{"formula": "wurtzite GaN", "sg": "P63mc", "case": "Mg on Ga's site next to Mn on Ga's site, charge +1, spin 1, about Cs symmetry, nucleus: Mn with 4 N at 1.76 to 1.82 Å, part of the defect and with the most spin", "xc": "HSE06", "remark": "transition-metal guests' couplings missed their lab check; the orbital term is left out, and may be large", "isotropic part of the manganese-55 hyperfine interaction [MHz]": -72.4, "⁵⁵Mn anisotropic hyperfine coupling b (A∥ = a + 2b) [MHz]": 11.4}
{"formula": "reaction Ru(Me-amd)2(CO)2* → Ru(CH3NC(CH3)NCH2)(Me-amd)(CO)2* + H* on Al/Ru-terminated RuAl(110)", "case": "Me-amd: N,N'-dimethylacetamidinate", "xc": "rev-vdW-DF2", "remark": "this method puts whole depositions too far uphill", "reaction energy E_rxn, non-interacting separate adsorbates [eV]": -0.76}
{"formula": "rhodium interstitial in amorphous La2Si2O7", "case": "charge +1, Fermi level at mid-gap, mean over cells' lowest sites", "xc": "r2SCAN", "remark": "not checked against measurements; a learned potential made the glass; the glass settled further in some cells", "E_sol (ref. bulk Rh) [eV]": 1.91, "E_sol (ref. free Rh atom) [eV]": -3.49}
{"formula": "AlMe2(OiPr) adsorbed on bare In0.5Ga0.5As(110)", "case": "coverage 0.51 per nm², intact", "xc": "r2SCAN+rVV10", "remark": "the alloy is an ordered stand-in", "net charge of the adsorbed species by Bader partitioning [e]": 0.01, "vacuum level shift upon adsorption [eV]": -0.29}
{"formula": "cleavage of the Si–Si bond in the Si cluster model Si(OH)3-Si(SiH3)3 by aqueous OH⁻", "case": "3 further explicit waters, etchant at 1 mol/L, associative path", "xc": "ωB97M-V/SMD//B3LYP-D4", "remark": "this method missed its lab check", "ΔE‡_elec(gas) contribution to ΔG‡ (25 °C) [kJ/mol]": 45.3, "ΔΔG‡_solv (continuum model, 25 °C) [kJ/mol]": 12.1, "ZPE part of the Gibbs barrier (25 °C) [kJ/mol]": -3.9, "thermal enthalpy component of the free energy barrier at 25 °C [kJ/mol]": -1.0, "entropic contribution (−TΔS‡) to the Gibbs free energy of activation at 25 °C [kJ/mol]": 1.6}
{"formula": "electron-induced heterolytic dissociation SnCl4(NH3) → SnCl4⁻ + NH3⁺ in the gas phase", "xc": "CCSD(T)//ωB97X-D3(BJ)", "remark": "not checked against measurements", "0 K thermochemical limit for the reaction [eV]": 8.38}
{"formula": "dehydrated a-SiO2 (strained, exposed Si sites, 1.4 free OH nm⁻²)", "case": "C atom (bonded to 3 H and C; one of 6 alike) of intact adsorbed SiH2(NHtBu)2, coverage 0.69 per nm²", "xc": "HSE06 ΔSCF on r2SCAN+rVV10 geometries", "remark": "its lab check passed, but had no case like this; one small patch, and a learned potential made the glass; the surface is metastable, as it has a lower form", "E_B(C 1s) (adsorbate-free surface E_vac = 0, calibrated to one experimental line) [eV]": 290.86}
{"formula": "wurtzite AlN", "sg": "P63mc", "case": "Cr on Al's site, neutral, 3 unpaired electrons", "xc": "r2SCAN", "off-center displacement of Cr [angstrom]": 0.08}
{"formula": "diamond-cubic Ge", "case": "carbon–carbon defect pair (C_Ge–C_Ge), net spin 0 μB at charge 0 and 1 μB at charge -1", "xc": "HISS", "remark": "the pair isn't bound at some charges", "mass-weighted displacement ΔQ between charge states 0 and -1 [amu^½ Å]": 9.50, "maximum atomic displacement between charge states 0 and -1 [angstrom]": 1.02}
{"formula": "water-induced rupture of the Si–Si bond in the model SiGe cluster SiF3-Si(SiH3)(GeH3)2 in aqueous medium", "case": "3 further explicit waters, in pure water, associative path", "xc": "LC-ωPBE-D3(BJ)/SMD//B3LYP-D4", "remark": "this method missed its lab check", "overall free-energy barrier ΔG‡ (25 °C, largest climb from the reactants or any earlier minimum) [kJ/mol]": 91.8, "log₁₀(k_TST/s⁻¹) per bond (pure H₂O, 25 °C)": -3.3}
{"formula": "a-InGaO (In:Ga = 2:1)", "case": "O atom (bonded to 2 In and 1 Ga; 1.84 Å from the defect) at interstitial H (charge +1; as a hydroxyl; nearest metals Ga at 2.4 Å, In at 2.6 Å, Ga at 2.7 Å, In at 2.7 Å and Ga at 2.8 Å)", "xc": "LAK on r2SCAN geometries", "remark": "such values missed their lab check; a learned potential made the glass", "nuclear quadrupole coupling constant C_Q of ¹⁷O [MHz]": 3.97}
{"formula": "vacant Si site near the boundary between Si2N2O and a Si(001) substrate", "case": "3.5 Å into the Si from interface 2, at a site bonded to 4 Si, Fermi level at the VBM of Si, against Si", "xc": "HSE06", "remark": "one site in one model; includes a wider rearrangement of the stack; not checked against measurements", "formation energy, charge state -2 [eV]": 4.36}
{"formula": "a-Ta2O5", "case": "reaction Ta-O + H2S → Ta-SH + H-O of one molecule with one Ta-O bond, at one 1.9 Å bond picked as typical, with the attacked Ta bonded to 6 O, and the leaving O to 2 Ta at an angle of 141° to the bond", "xc": "rev-vdW-DF2 on r2SCAN+rVV10 geometries", "remark": "barely checked against measurements; a learned potential made the glass; other bonds change too; probably about 0.2 eV too low, to judge by coupled cluster on molecules; the search is unsure in glasses with a metal; the attacked bond doesn't fully break", "reaction barrier measured from the free molecule and the empty glass [eV]": 2.32, "barrier height from the molecule's lowest-energy configuration adjacent to the bond [eV]": 0.52}
{"formula": "hydroxylated α-Al2O3(0001), with 15.3 bridging OH per nm²", "case": "C atom (in a molecule with no bond to the surface; bonded to 3 H and O) of intact adsorbed SiMe3(OMe), coverage 0.73 per nm²", "xc": "r2SCAN+rVV10", "shortest C-H bond distance [angstrom]": 1.09, "distance from C to its farthest bonded H neighbor [angstrom]": 1.10, "d_C-O [angstrom]": 1.43, "z − z(top heavy atom of the adsorbate-free surface) [angstrom]": 2.9}
{"formula": "bare Rh(111) substrate", "case": "ordered monolayer of the phosphonic acid C18H39O3P (R-PO(OH)2 → RPO3* + H2, R = octadecyl), 4.6 molecules per nm², 2 per cell", "xc": "rev-vdW-DF2", "remark": "this kind of calculation missed its lab check", "SAM thickness (uncoated surface's top atom to molecules' top atom, H atoms excluded) [angstrom]": 20.7}
{"formula": "clean InAs(001)-β2(2×4)", "case": "reaction SiH4(g) → SiH3* + H* (dissociative adsorption) at the two atoms of one dimer (bare As and bare As), the dimer is a top one, 2.96 nm² cell", "xc": "RPBE//r2SCAN+rVV10", "remark": "not checked against measurements", "adsorption energy prior to reaction, negative for binding [eV]": 0.14, "reaction energy relative to the separated reactants [eV]": 0.47}
{"formula": "bare Cu(100)", "case": "reaction WCl5 → WCl4* + Cl* (dissociative adsorption), 1.01 nm² cell", "xc": "rev-vdW-DF2//r2SCAN+rVV10", "remark": "r2SCAN+rVV10 missed its lab check on barriers", "transition-state energy relative to the adsorbed state [eV]": 0.24, "apparent activation energy (TS relative to the separated reactants) [eV]": -2.22, "ΔE‡_rev [eV]": 0.20}
{"formula": "a-InGaO (In:Ga = 1:2)", "case": "O atom (bonded to 1 In and 2 Ga; 2.68 Å from the defect) at an O vacancy (charge 0; the missing O was bonded to 3 Ga; nearest metals Ga at 1.5 Å, Ga at 1.6 Å, Ga at 2.6 Å, In at 3.1 Å and Ga at 3.4 Å)", "xc": "LAK on r2SCAN geometries", "remark": "such values missed their lab check; a learned potential made the glass", "nuclear quadrupole coupling constant C_Q of ¹⁷O [MHz]": 5.03}
{"formula": "amorphous Ga-Zn oxide (Ga:Zn = 1:2)", "case": "O atom (bonded to 2 Ga and 1 Zn; 2.77 Å from the defect) at an O vacancy (charge 0; the missing O was bonded to 1 Ga and 3 Zn; nearest metals Zn at 1.4 Å, Ga at 1.7 Å, Zn at 2.5 Å, Zn at 2.7 Å and Zn at 2.8 Å)", "xc": "r2SCAN", "remark": "such values missed their lab check; a learned potential made the glass", "nuclear quadrupole coupling constant C_Q of ¹⁷O [MHz]": 4.03, "electric-field-gradient (EFG) asymmetry η": 0.64}
{"formula": "β-Si3N4", "sg": "P63/m", "case": "Hf on Si's site next to Si on N's site, charge -2, spin 1/2, on the N site with 3 Si at a mean 1.74 Å, about C1 symmetry, nucleus: Si with 3 N at 1.75 to 1.87 Å and 1 Si at 2.46 Å, 2.46 Å from the atom with the most spin", "xc": "HSE06", "spin density integrated over the atom's Voronoi cell [electrons]": 0.008, "s contribution to the site's PAW-sphere spin magnetisation [electrons]": -0.001, "integrated p spin density inside the atomic PAW sphere [electrons]": -0.001}
{"formula": "Na substituting for Ru in amorphous Ru46W28N26", "case": "mean over sites", "xc": "RPBE on r2SCAN geometries", "remark": "not checked against measurements; a learned potential made the glass; the glass settled further at some sites; only 2 sites gave a value", "E_sub (vs. bulk Na and bulk Ru) [eV]": 1.51}
{"formula": "a-InZnO (In:Zn = 1:2)", "case": "Zn atom (neighbours O at 1.93, 1.99, 2.15 and 2.38 Å; H at 1.68 Å; nearest metal Zn at 2.62 Å; 1.68 Å from the defect) at an O vacancy holding two H (charge 0; as two H on metals; the missing O was bonded to 2 In and 2 Zn; nearest metals In at 2.1 Å, Zn at 2.2 Å, Zn at 2.4 Å, In at 2.8 Å and Zn at 3.0 Å)", "xc": "HSE06 on r2SCAN geometries", "remark": "such values missed their lab check; a learned potential made the glass; includes a lasting rearrangement of the glass", "zinc-67 quadrupolar coupling C_Q [MHz]": -20.7, "electric-field-gradient (EFG) asymmetry η": 0.43}
{"formula": "hydroxylated (001) surface of anatase TiO2 with 4.7 terminal OH groups per nm²", "case": "Hf atom (bonded to 4 F, and to 3 O of the surface) of intact adsorbed HfF4, coverage 0.78 per nm²", "xc": "PBEsol ΔSCF on r2SCAN+rVV10 geometries", "remark": "not checked against measurements; the real surface's full reconstruction is left out; less sure for a transition metal in a compound", "ΔBE(Hf 4f7/2) vs. gas-phase HfF4 (reference Hf bonded to 4 F) [eV]": -2.52}
{"formula": "amorphous In-Ga-Zn oxide (In:Ga:Zn = 4:2:3)", "case": "metal with a share of the trapped electrons at an O vacancy holding one H (charge -1; with two electrons trapped on metals)", "xc": "HSE06 ΔSCF on r2SCAN geometries", "remark": "not checked against measurements; a learned potential made the glass; without the cell's charged background, about 0.2 eV higher per unit of positive charge; most sites may ionize in a larger cell; some sites include a lasting rearrangement of the glass; most sites are probably less stable than at charge +1", "avg. ΔBE(In 3d) (9 sites bonded to 3 O, vs. mean In BE of the defect-free film) [eV]": -0.46, "avg. ΔBE(In 3d) (10 sites bonded to 4 O, vs. mean In BE of the defect-free film) [eV]": -0.46, "avg. ΔBE(In 3d) (5 sites bonded to 5 O, vs. mean In BE of the defect-free film) [eV]": -0.61}
{"formula": "adsorbed SiH3CH3 on the Si-terminated (111) surface of C54-phase TiSi2 at a C6H6 precoverage of 1.7 nm⁻²", "case": "1.82 nm² cell", "xc": "RPBE//rev-vdW-DF2", "remark": "the same calculation in rev-vdW-DF2 missed its lab check on clean surfaces; an adsorbed state may be short-lived", "E_ad (negative = bound) [eV]": 0.27}
{"formula": "ZnO (wurtzite), Ge content 4.17% of cation sites, compensating cation vacancies 4.17% of cation sites", "case": "stress-free, one quasi-random Zn44Ge2O48 cell", "xc": "HSE06 on r2SCAN+rVV10 geometries", "remark": "this method missed its lab check", "computed E_gap (counting any defect levels) [eV]": 2.34}
{"formula": "a-InGaZnO (In:Ga:Zn = 1:4:1)", "case": "Zn atom (bonded to 4 O at 1.91 to 2.20 Å), defect-free, quenched sample 4", "xc": "r2SCAN", "remark": "such values missed their lab check; a learned potential made the glass", "zinc-67 quadrupolar coupling C_Q [MHz]": 31.7, "electric-field-gradient (EFG) asymmetry η": 0.78}
{"formula": "a-InGaZnO (In:Ga:Zn = 2:1:3)", "case": "Zn atom (bonded to 4 O; 3.55 Å from the defect) at an O vacancy holding one H (charge +1; as H on metal; the missing O was bonded to 3 In; nearest metals In at 2.1 Å, In at 2.2 Å, In at 2.6 Å, Ga at 2.7 Å and Ga at 3.2 Å)", "xc": "HSE06 on r2SCAN geometries", "remark": "such values missed their lab check; a learned potential made the glass", "zinc-67 quadrupolar coupling C_Q [MHz]": 27.3}
{"formula": "gas-phase dissociative electron attachment e⁻ + Y(iPr)Cl2 → Y(iPr)Cl + Cl⁻", "xc": "ωB97M-V//ωB97X-D3(BJ)", "remark": "not checked against measurements", "0 K thermochemical limit for the reaction [eV]": 1.86}
{"formula": "Mo(CH3NCH2)* dissociation to Mo* + CH3NCH2* over Si-terminated Mo5Si3(110)", "xc": "optB88-vdW//rev-vdW-DF2", "remark": "this method puts whole depositions too far uphill", "reaction energy E_rxn, non-interacting separate adsorbates [eV]": 0.01}
{"formula": "SiC", "sg": "P63mc", "case": "Ge on Si's site at the threading edge (a-type) dislocation, 4H polytype, Burgers vector 1/3⟨11-20⟩, line along [0001], glide plane (1-100), lowest core structure found, one defect per 10.1 Å of line", "xc": "dielectric-dependent r2SCAN hybrid on r2SCAN geometries", "remark": "the same calculation in r2SCAN missed its lab check in Si; may not be converged with the cell's size; a better reconstructed core would probably bind less", "binding energy to the dislocation in charge state 0 (positive = attractive) [eV]": 0.51}
{"formula": "V2N", "sg": "P-31m, no. 162", "case": "magnesium diffusing by the vacancy mechanism, on V's site, paired with a vacancy of V, rich limits set by the pure elements or spontaneous vacancies, ignoring other compounds", "xc": "RPBE on r2SCAN geometries", "remark": "the same calculation in r2SCAN missed its lab check; diffusion in real samples may be far faster", "diffusion activation energy at the equilibrium vacancy concentration under V-rich conditions [eV]": 4.86, "diffusion activation energy at the equilibrium vacancy concentration under N-rich conditions [eV]": 3.59}